First-principles data

TaNb3C2N2 (Pmm2), +1% biaxial strain in the (001) plane / r2SCAN / distance from Nb to its farthest first-shell neighbor: 2.274 angstrom / ε<sub>⊥</sub> (normal to the (001) plane): -0.543 %
Fe<sub>2</sub>Mo<sub>2</sub>NbSc (Imm2), -1% [010] uniaxial strain / PBEsol / distance from Nb to its farthest first-shell neighbor: 3.111 angstrom / average transverse strain: 0.297 %
Nb3TiO8 (P2/m), -1.5% uniaxial strain along [001] / PBEsol / distance from Nb to its farthest first-shell neighbor: 2.059 angstrom / average transverse strain: 0.597 %
Ta2NbSi6 (C222), -1% biaxial strain in the (001) plane / PBE / distance from Nb to its farthest first-shell neighbor: 2.809 angstrom / ε<sub>⊥</sub> (normal to the (001) plane): 0.354 %
NbTa<sub>5</sub>N<sub>6</sub> (Cm), P = 10 GPa / r2SCAN / distance from Nb to its farthest first-shell neighbor: 2.158 angstrom / volumetric strain: -2.897 %
WNbGeSi<sub>3</sub> (Amm2), (100) in-plane biaxial strain of +1.2% / PBEsol / distance from Nb to its farthest first-shell neighbor: 2.728 angstrom / ε<sub>⊥</sub> (normal to the (100) plane): -0.354 %
Ti<sub>3</sub>NbO<sub>8</sub> (C2/m), (100) in-plane biaxial strain of +1.2% / r2SCAN / distance from Nb to its farthest first-shell neighbor: 2.008 angstrom / ε<sub>⊥</sub> (normal to the (100) plane): -1.510 %
Ta2Nb3N5 (Cm), +1% biaxial strain in the (001) plane / PBE / distance from Nb to its farthest first-shell neighbor: 2.267 angstrom / ε<sub>⊥</sub> (normal to the (001) plane): -0.578 %
NbTaV<sub>2</sub>O<sub>8</sub> (C2/m), -3% [100] uniaxial strain / PBE / distance from Nb to its farthest first-shell neighbor: 2.017 angstrom / average transverse strain: 1.103 %
Sn<sub>2</sub>MoNbS<sub>8</sub> (Pmm2), (010) in-plane biaxial strain of +1.5% / PBE+D3(BJ) / distance from Nb to its farthest first-shell neighbor: 2.482 angstrom / ε<sub>⊥</sub> (normal to the (010) plane): -0.950 %
NbSiC<sub>2</sub> (Pm), (001) in-plane biaxial strain of +1.2% / r2SCAN / distance from Nb to its farthest first-shell neighbor: 2.436 angstrom / ε<sub>⊥</sub> (normal to the (001) plane): -0.914 %
AlCoNb (Amm2) / PBEsol / distance from Nb to its farthest first-shell neighbor: 3.256 angstrom
NbTaO<sub>5</sub> (Pm), (010) in-plane biaxial strain of -1% / PBE / distance from Nb to its farthest first-shell neighbor: 2.245 angstrom / ε<sub>⊥</sub> (normal to the (010) plane): 0.165 %
MoNb (Cmmm), (100) in-plane biaxial strain of +1.5% / PBEsol / distance from Nb to its farthest first-shell neighbor: 2.797 angstrom / ε<sub>⊥</sub> (normal to the (100) plane): -1.117 %
Ga<sub>2</sub>Nb<sub>3</sub>Ta<sub>3</sub> (Pmm2), -2% [100] uniaxial strain / PBEsol / distance from Nb to its farthest first-shell neighbor: 3.181 angstrom / average transverse strain: 0.599 %
Ti2ZrNbGe2Si6 (C222) / PBEsol / distance from Nb to its farthest first-shell neighbor: 2.789 angstrom
NbTa<sub>3</sub>O<sub>10</sub> (Pm), (010) in-plane biaxial strain of -1.2% / PBE / distance from Nb to its farthest first-shell neighbor: 2.220 angstrom / ε<sub>⊥</sub> (normal to the (010) plane): 0.161 %
TiNb<sub>2</sub>HfO<sub>8</sub> (Cmm2), (010) in-plane biaxial strain of +4.5% / PBEsol / distance from Nb to its farthest first-shell neighbor: 2.235 angstrom / ε<sub>⊥</sub> (normal to the (010) plane): -1.983 %
Nb<sub>5</sub>Ti<sub>2</sub> (C2/m), (001) in-plane biaxial strain of -1% / PBE / distance from Nb to its farthest first-shell neighbor: 3.401 angstrom / ε<sub>⊥</sub> (normal to the (001) plane): 1.129 %
MoWNb (Fmm2), (001) in-plane biaxial strain of +2.4% / PBEsol / distance from Nb to its farthest first-shell neighbor: 2.825 angstrom / ε<sub>⊥</sub> (normal to the (001) plane): -2.168 %
Nb<sub>3</sub>TaO<sub>8</sub> (Cmmm), +1% [001] uniaxial strain / PBEsol / distance from Nb to its farthest first-shell neighbor: 2.082 angstrom / average transverse strain: -0.332 %
TiNbSi2 (Immm), -3.6% uniaxial strain along [010] / PBEsol / distance from Nb to its farthest first-shell neighbor: 2.858 angstrom / average transverse strain: 0.919 %
W<sub>3</sub>NbCN<sub>3</sub> (Cm), (001) in-plane biaxial strain of +1.5% / PBE / distance from Nb to its farthest first-shell neighbor: 2.246 angstrom / ε<sub>⊥</sub> (normal to the (001) plane): -0.855 %
NbTaSb<sub>2</sub> (Imm2), (100) in-plane biaxial strain of +1.6% / PBEsol / distance from Nb to its farthest first-shell neighbor: 2.782 angstrom / ε<sub>⊥</sub> (normal to the (100) plane): -1.903 %
NbSnO4 (Cmmm), at 6 GPa / PBEsol / distance from Nb to its farthest first-shell neighbor: 2.057 angstrom / volumetric strain: -2.869 %
NbZrHf<sub>2</sub>O<sub>8</sub> (Amm2) / PBEsol / distance from Nb to its farthest first-shell neighbor: 2.335 angstrom
Nb<sub>2</sub>HfPb<sub>3</sub>O<sub>9</sub> (Cmmm) / PBE / distance from Nb to its farthest first-shell neighbor: 2.053 angstrom
HfNb3O8 (Cmmm) / PBEsol / distance from Nb to its farthest first-shell neighbor: 2.068 angstrom
Sn<sub>2</sub>Nb<sub>3</sub>Ta<sub>3</sub> (Pmm2), -2% [100] uniaxial strain / PBEsol / distance from Nb to its farthest first-shell neighbor: 3.266 angstrom / average transverse strain: 0.565 %
MoNbTi<sub>2</sub>S<sub>8</sub> (C2/m), (100) in-plane biaxial strain of -1% / PBEsol / distance from Nb to its farthest first-shell neighbor: 2.446 angstrom / ε<sub>⊥</sub> (normal to the (100) plane): 0.827 %
PdPtNb<sub>2</sub>Si<sub>2</sub> (Pmn2<sub>1</sub>) / PBEsol / distance from Nb to its farthest first-shell neighbor: 3.440 angstrom
AsNbO<sub>4</sub> (Pna2<sub>1</sub>) / PBEsol / distance from Nb to its farthest first-shell neighbor: 2.199 angstrom